Computed values

tetragonal ordered CuIn1.5Al0.5 [P-4m2] / DFT (r2SCAN) / r2SCAN resistivity of a square wire of width 8 nm at room temperature: 16.9 μΩ-cm